DFT results

compound; symmetry; case; method; longest distance from Bi to its first shell of neighbours [Å]; strain normal to the (001) plane [%]
BiO2 (bismuth dioxide); C2/c; +2% biaxial strain in the (001) plane; r²SCAN; 2.314; -1.985